DFT results

germanium, substitutional Y atom, net charge -1, off-centre Y in the optimised geometry
functional: r²SCAN
d(Y–Ge) for the 3 closest Ge neighboring Y or its starting site: 2.83 Å
Y–Ge distance (4th nearest Ge among the neighbors of Y and of its original site): 2.98 Å